## hexagonal Y2Ir3Ga (space group No. 194)
PET-MAD-S 1.6 (machine-learned potential) results
shear modulus (Hill average): 67.15 GPa
Young's modulus (Hill average): 176.4 GPa
elastic constant C11: 274.5 GPa
elastic constant C12: 99.20 GPa
elastic constant C13: 97.64 GPa
elastic constant C33: 279.8 GPa